First-principles data

compound & symmetry & case & theory & result \\
\hline
TlSnSbBr6 & P312 & -1.2% biaxial strain in the (0001) plane & r²SCAN & energy relative to the unstrained cell 0.841 meV/atom; mean in-plane stress, positive in tension -0.278 GPa \\
orthorhombic CuAsN2 & Fdd2, No. 43 & ordered, space group I-4 & HSE06 & median energy of the optical transitions 6.152 eV \\
monoclinic Ag5Si & C2/m, No. 12 & - & r²SCAN & density 9.286 g/cm³; mean distance to the nearest neighbour 2.639 Å; lattice constant a 9.351 Å; lattice constant b 4.404 Å; lattice constant c 5.637 Å; β of the conventional cell 119.0 ° \\
tetragonal Nb2N & P42/mnm, No. 136 & - & MACE-MPA-0 (machine-learned potential) & volume 13.8 Å³/atom \\